optB88-vdW//rev-vdW-DF2 predicts that the reaction SiH* → H* + Si* on Ru(0001) precovered with 11.8 F per nm² (1.02 nm² cell) (remark: the same calculation in rev-vdW-DF2 missed its lab check on clean surfaces' barriers; only an estimate, as no saddle converged) has a reverse barrier referenced to the products adsorbed separately of 0.58 eV.
r2SCAN+rVV10//rev-vdW-DF2 predicts that the reaction SiH2Cl2* → SiHCl2* + H* on Co/Si-terminated CoSi(100) precovered with 1.9 (EtCp) per nm² (1.56 nm² cell) (remark: the same calculation in rev-vdW-DF2 missed its lab check on clean surfaces' barriers; the slab's lower magnetic state isn't used) has a reverse barrier referenced to the products adsorbed separately of 0.14 eV and a transition-state energy referenced to the vapour-phase reactant of -1.70 eV.